We ran HSE06 on r2SCAN geometries on an In atom (with a share of the trapped electrons; neighbours O at 2.07, 2.20, 2.30 and 2.44 Å; nearest metal In at 2.90 Å; 1.64 Å from the defect) at an O vacancy with one H 2.5 Å away (charge -1; as H on metal; the missing O was bonded to 3 In and 1 Zn; the metals nearest to the vacant site are In at 1.6 Å, In at 1.8 Å, Zn at 2.7 Å, In at 2.7 Å and In at 3.3 Å) in amorphous oxide with a metal composition of In:Ga:Zn = 5:1:3 (remark: such values missed their lab check, which had only other elements; a learned potential made the glass; metals trap two of the electrons, and in HSE06 such forms are almost never as stable as charge +1) and found that its quadrupole coupling C_Q of ¹¹⁵In is 279 MHz and its field-gradient asymmetry η is 0.71.

When an In atom (bonded to 6 O at 2.08 to 2.34 Å) in amorphous In-Zn-O with In:Zn = 2:1 (pristine, quenched model 5) is calculated with r2SCAN with semicore states (remark: such values missed their lab check, which had only other elements; a learned potential made the glass), the quadrupole coupling C_Q of ¹¹⁵In is 267 MHz.

When an In atom (bonded to 5 O; 3.67 Å from the defect) at an O vacancy holding one H (charge -1; as H on metal; the missing O was bonded to 3 In and 1 Zn; nearest metals Zn at 1.8 Å, In at 1.9 Å, Zn at 2.0 Å, In at 2.8 Å and In at 3.7 Å) in amorphous In-Zn oxide (In:Zn = 1:3) is calculated with HSE06 on r2SCAN geometries (remark: such values missed their lab check, which had only other elements; a learned potential made the glass; it may ionize in a larger cell; metals trap two of the electrons, and in HSE06 such forms are almost never as stable as charge +1; includes a lasting rearrangement of the glass), the quadrupole coupling C_Q of ¹¹⁵In is 203 MHz.

We ran r2SCAN with semicore states on an In atom (bonded to 6 O at 2.10 to 2.24 Å) in amorphous In-Ga-O with In:Ga = 1:1 (pristine, quenched model 6) (remark: such values missed their lab check, which had only other elements; a learned potential made the glass) and found that its quadrupole coupling C_Q of ¹¹⁵In is 101 MHz.

We ran LAK on r2SCAN geometries on an In atom (bonded to 5 O; 3.67 Å from the defect) at an O vacancy holding one H (charge -1; as H on metal; the missing O was bonded to 4 In; nearest metals In at 1.9 Å, In at 2.1 Å, In at 2.4 Å, In at 2.9 Å and Ga at 3.5 Å) in amorphous oxide with a metal composition of In:Ga:Zn = 3:2:1 (remark: such values missed their lab check, which had only other elements; a learned potential made the glass; it may ionize in a larger cell; metals trap two of the electrons, and in HSE06 such forms are almost never as stable as charge +1) and found that its quadrupole coupling C_Q of ¹¹⁵In is 257 MHz.

When an In atom (bonded to 5 O; 2.50 Å from the defect) at interstitial H (charge +1; as a hydroxyl; nearest metals In at 2.5 Å, Zn at 2.5 Å, Zn at 2.6 Å, Zn at 2.8 Å and Zn at 2.8 Å) in amorphous In-Zn-O with In:Zn = 1:5 is calculated with r2SCAN (remark: such values missed their lab check, which had only other elements; a learned potential made the glass; includes a lasting rearrangement of the glass), the quadrupole coupling C_Q of ¹¹⁵In is 237 MHz and the field-gradient asymmetry η is 0.55.

When an In atom (bonded to 6 O; 3.66 Å from the defect) at an O vacancy holding two H (charge +2; as one H on metal and a hydroxyl; the missing O was bonded to 1 In, 2 Ga and 1 Zn; nearest metals Ga at 1.8 Å, Ga at 2.3 Å, In at 2.4 Å, Zn at 2.8 Å and Ga at 3.4 Å) in amorphous oxide with a metal composition of In:Ga:Zn = 2:3:1 is calculated with HSE06 on r2SCAN geometries (remark: such values missed their lab check, which had only other elements; a learned potential made the glass), the quadrupole coupling C_Q of ¹¹⁵In is -306 MHz.

We ran r2SCAN with semicore states on an In atom (bonded to 5 O at 2.06 to 2.18 Å) in amorphous In-Zn-O with In:Zn = 5:1 (pristine, quenched model 5) (remark: such values missed their lab check, which had only other elements; a learned potential made the glass) and found that its quadrupole coupling C_Q of ¹¹⁵In is 340 MHz.

We ran HSE06 on r2SCAN geometries on an In atom (bonded to 5 O and 1 H; to 6 O without the defect; 2.33 Å from the defect) at an O vacancy holding one H (charge +1; as H on metal; the missing O was bonded to 2 In and 2 Ga; nearest metals Ga at 1.9 Å, In at 2.3 Å, Ga at 2.4 Å, In at 2.5 Å and Ga at 3.4 Å) in amorphous In-Ga-O with In:Ga = 3:1 (remark: such values missed their lab check, which had only other elements; a learned potential made the glass; the structure isn't a minimum in HSE06; includes a lasting rearrangement of the glass) and found that its quadrupole coupling C_Q of ¹¹⁵In is -316 MHz.

When an In atom (bonded to 6 O at 2.01 to 2.32 Å) in amorphous In-Ga oxide (In:Ga = 2:1) (defect-free, quenched sample 6) is calculated with r2SCAN with semicore states (remark: such values missed their lab check, which had only other elements; a learned potential made the glass), the quadrupole coupling C_Q of ¹¹⁵In is -387 MHz.

When an In atom (bonded to 6 O at 2.10 to 2.35 Å) in amorphous oxide with a metal composition of In:Ga:Zn = 3:1:1 (pristine, quenched model 8) is calculated with r2SCAN with semicore states (remark: such values missed their lab check, which had only other elements; a learned potential made the glass), the quadrupole coupling C_Q of ¹¹⁵In is -214 MHz.

We ran LAK on r2SCAN geometries on an In atom (bonded to 5 O; 2.98 Å from the defect) at interstitial H (charge -1; as H on metal; nearest metals Zn at 1.6 Å, In at 2.1 Å, In at 2.6 Å, In at 3.0 Å and In at 3.4 Å) in amorphous oxide with a metal composition of In:Ga:Zn = 2:1:2 (remark: such values missed their lab check, which had only other elements; a learned potential made the glass; usually not the lowest form at this charge) and found that its quadrupole coupling C_Q of ¹¹⁵In is 176 MHz.

When an In atom (bonded to 4 O; to 5 O without the defect; 3.52 Å from the defect) at two interstitial H from a split H2 (charge 0; as one H on metal and a hydroxyl; the metals nearest to either H are Zn at 1.7 Å, Zn at 1.8 Å, In at 2.7 Å, Zn at 2.7 Å and Zn at 2.7 Å) in amorphous oxide with a metal composition of In:Ga:Zn = 5:1:6 is calculated with HSE06 on r2SCAN geometries (remark: such values missed their lab check, which had only other elements; a learned potential made the glass), the quadrupole coupling C_Q of ¹¹⁵In is -106 MHz.

When an In atom (bonded to 5 O; to 6 O without the defect; 3.08 Å from the defect) at an O vacancy holding one H (charge +1; as H on metal; the missing O was bonded to 3 Ga; nearest metals Ga at 1.9 Å, Ga at 1.9 Å, Ga at 2.6 Å, In at 3.2 Å and Ga at 3.3 Å) in amorphous In-Ga-O with In:Ga = 1:2 is calculated with LAK on r2SCAN geometries (remark: such values missed their lab check, which had only other elements; a learned potential made the glass), the quadrupole coupling C_Q of ¹¹⁵In is -384 MHz.

We ran HSE06 on r2SCAN geometries on an In atom (bonded to 6 O; 3.41 Å from the defect) at an O vacancy (charge +2; the missing O was bonded to 3 In; nearest metals In at 2.1 Å, In at 2.2 Å, In at 2.5 Å, In at 3.4 Å and In at 3.8 Å) in amorphous form of In2O3 (remark: such values missed their lab check, which had only other elements; a learned potential made the glass) and found that its quadrupole coupling C_Q of ¹¹⁵In is 215 MHz.

When an In atom (bonded to 5 O; 2.68 Å from the defect) at interstitial H (charge -1; as H on metal; nearest metals Zn at 1.6 Å, In at 2.0 Å, In at 2.7 Å, Zn at 2.7 Å and Zn at 2.8 Å) in amorphous In-Zn-O with In:Zn = 1:1 is calculated with HSE06 on r2SCAN geometries (remark: such values missed their lab check, which had only other elements; a learned potential made the glass; usually not the lowest form at this charge; includes a lasting rearrangement of the glass; the sign means little, as η is near 1), the quadrupole coupling C_Q of ¹¹⁵In is -168 MHz.

When an In atom (bonded to 5 O; 3.44 Å from the defect) at interstitial H (charge +1; as a hydroxyl; nearest metals In at 2.4 Å, In at 2.4 Å, Ga at 2.4 Å, Zn at 2.6 Å and Zn at 3.2 Å) in amorphous oxide with a metal composition of In:Ga:Zn = 3:1:2 is calculated with LAK on r2SCAN geometries (remark: such values missed their lab check, which had only other elements; a learned potential made the glass), the quadrupole coupling C_Q of ¹¹⁵In is 109 MHz.

When an In atom (bonded to 5 O at 2.04 to 2.19 Å) in amorphous oxide with a metal composition of In:Ga:Zn = 10:1:1 (pristine, quenched model 7) is calculated with r2SCAN with semicore states (remark: such values missed their lab check, which had only other elements; a learned potential made the glass), the quadrupole coupling C_Q of ¹¹⁵In is 314 MHz.

When an In atom (bonded to 4 O at 2.04 to 2.12 Å) in amorphous oxide with a metal composition of In:Ga:Zn = 2:1:3 (pristine, quenched model 5) is calculated with r2SCAN with semicore states (remark: such values missed their lab check, which had only other elements; a learned potential made the glass; the sign means little, as η is near 1), the quadrupole coupling C_Q of ¹¹⁵In is -306 MHz.

When an In atom (with a share of the trapped electrons; neighbours O at 2.11, 2.21 and 2.22 Å; nearest metal Zn at 2.61 Å; 2.76 Å from the defect) at interstitial H (charge -1; as a hydroxyl; nearest metals In at 2.5 Å, In at 2.6 Å, In at 2.8 Å, In at 2.9 Å and In at 3.3 Å) in amorphous In-Zn oxide (In:Zn = 1:2) is calculated with LAK on r2SCAN geometries (remark: such values missed their lab check, which had only other elements; a learned potential made the glass; metals trap two of the electrons, and in HSE06 such forms are almost never as stable as charge +1; includes a lasting rearrangement of the glass), the quadrupole coupling C_Q of ¹¹⁵In is -440 MHz and the field-gradient asymmetry η is 0.35.

When an In atom (with a share of the trapped electrons; neighbours O at 2.14, 2.20, 2.25, 2.26 and 2.27 Å; nearest metal Ga at 2.81 Å; 2.0 Å from the defect) at an O vacancy with one H 3.9 Å away (charge -1; as H on metal; the missing O was bonded to 1 In, 2 Ga and 1 Zn; the metals nearest to the vacant site are Ga at 1.8 Å, In at 2.0 Å, In at 2.2 Å, Zn at 2.5 Å and In at 3.2 Å) in amorphous oxide with a metal composition of In:Ga:Zn = 1:2:1 is calculated with r2SCAN (remark: such values missed their lab check, which had only other elements; a learned potential made the glass; the structure isn't a minimum in HSE06; metals trap two of the electrons, and in HSE06 such forms are almost never as stable as charge +1; the sign means little, as η is near 1), the quadrupole coupling C_Q of ¹¹⁵In is -108 MHz and the field-gradient asymmetry η is 0.86.

We ran r2SCAN on an In atom (with a share of the trapped electrons; neighbours O at 2.07, 2.10, 2.11 and 2.21 Å; nearest metal Ga at 2.61 Å; 4.79 Å from the defect) at interstitial H (charge -1; as a hydroxyl; nearest metals Ga at 2.5 Å, Ga at 2.6 Å, In at 2.8 Å, Ga at 2.8 Å and Ga at 3.6 Å) in amorphous oxide with a metal composition of In:Ga:Zn = 1:4:1 (remark: such values missed their lab check, which had only other elements; a learned potential made the glass; metals trap two of the electrons, and in HSE06 such forms are almost never as stable as charge +1) and found that its quadrupole coupling C_Q of ¹¹⁵In is 257 MHz and its field-gradient asymmetry η is 0.53.

When an In atom (with a share of the trapped electrons; neighbours O at 2.17, 2.21, 2.24, 2.32 and 2.33 Å; nearest metal Ga at 2.66 Å; 1.94 Å from the defect) at an O vacancy holding one H (charge -1; as H on metal; the missing O was bonded to 1 In and 2 Ga; nearest metals Ga at 1.7 Å, In at 1.9 Å, Ga at 2.1 Å, Ga at 3.1 Å and Ga at 3.6 Å) in amorphous In-Ga oxide (In:Ga = 1:5) is calculated with r2SCAN (remark: such values missed their lab check, which had only other elements; a learned potential made the glass; metals trap two of the electrons, and in HSE06 such forms are almost never as stable as charge +1), the quadrupole coupling C_Q of ¹¹⁵In is -242 MHz and the field-gradient asymmetry η is 0.52.

When an In atom (bonded to 5 O; to 4 O without the defect; 3.84 Å from the defect) at interstitial H (charge -1; as a hydroxyl; nearest metals Zn at 2.5 Å, Zn at 2.5 Å, Zn at 2.7 Å, Ga at 2.8 Å and In at 3.1 Å) in amorphous oxide with a metal composition of In:Ga:Zn = 1:1:2 is calculated with LAK on r2SCAN geometries (remark: such values missed their lab check, which had only other elements; a learned potential made the glass; it may ionize in a larger cell; metals trap two of the electrons, and in HSE06 such forms are almost never as stable as charge +1; includes a lasting rearrangement of the glass), the quadrupole coupling C_Q of ¹¹⁵In is -380 MHz.

When an In atom (bonded to 6 O; to 5 O without the defect; 3.68 Å from the defect) at an O vacancy (charge +2; the missing O was bonded to 3 Ga; nearest metals Ga at 1.6 Å, Ga at 2.1 Å, Ga at 2.7 Å, Ga at 2.7 Å and In at 3.2 Å) in amorphous InGaZnO4 quenched at 3 K/ps is calculated with r2SCAN (remark: such values missed their lab check, which had only other elements; a learned potential made the glass; includes a lasting rearrangement of the glass), the quadrupole coupling C_Q of ¹¹⁵In is -193 MHz and the field-gradient asymmetry η is 0.21.

When an In atom (neighbours O at 2.06, 2.15, 2.23, 2.23 and 2.39 Å; H at 1.83 Å; nearest metal Zn at 3.03 Å; 1.83 Å from the defect) at interstitial H (charge -1; as H on metal; nearest metals In at 1.8 Å, In at 2.1 Å, Zn at 2.2 Å, Zn at 2.4 Å and Zn at 3.2 Å) in amorphous oxide with a metal composition of In:Ga:Zn = 1:1:4 is calculated with HSE06 on r2SCAN geometries (remark: such values missed their lab check, which had only other elements; a learned potential made the glass; usually not the lowest form at this charge; the sign means little, as η is near 1), the quadrupole coupling C_Q of ¹¹⁵In is -302 MHz and the field-gradient asymmetry η is 0.90.